BiMn₄Rh₄Sb₃ (P4̄3m) was studied in mBEEF, where its net spin moment equals 1.27 μ_B/atom.
Within N12-SX, MoNbSeTe₃ (P3m1) (-3% equibiaxial strain in (0001)) is found to have a net spin moment of 0.09 μ_B/atom.
Within WC, Co₅NiTi (P4/mmm) is found to have a net spin moment of 1.08 μ_B/atom.
Within WC, Co2NiAl (P4/mmm) is found to have a net spin moment of 0.71 μ_B/atom.